- Sc5Mn4Pd (P4/mmm, tetragonal): GGA-PBEsol density of states within about 0.2 eV of the Fermi level 1.259 states/eV per atom, spin polarisation near the Fermi level -71.60 %, largest spin moment on one atom 2.286 μB
- h-W2N3, P = 4.5 GPa: optB88-vdW density of states within about 0.2 eV of the Fermi level 0.391 states/eV per atom